Calculated properties

| Formula | Space group | Case | Theory | Computed band gap [eV] |
|---|---|---|---|---|
| Al1 As1 In1 P1 | No. 25 | - | M06-SX | 1.83 |
| B1 tantalum(IV) carbide | - | under uniaxial strain of +3% in the [110] direction | HSEsol | 0.00 |
| Ge1 In2 Pb1 Te2 | No. 8 | +3% equibiaxial strain in (001) | r2SCANh | 0.00 |
| Ca1 H6 Ir1 Na1 | No. 216 | - | WC | 3.33 |